DFT results

At the r2SCAN+rVV10 level, the band of the umbrella of CH3 bonded to Si (3 modes per cell) at the reacting site before the step O-SiMe3* + MoO2Cl2 → O-MoO2Cl* + SiMe3Cl (earlier: SiMe3(NMe2) binds at O-H and loses NMe2 as HNMe2) on α-cristobalite SiO2(101) with 4.9 single silanols per nm² (1.6 nm² cell) (remark: not checked against measurements) shows an infrared intensity (per cell, field normal to the surface) of 19 km/mol.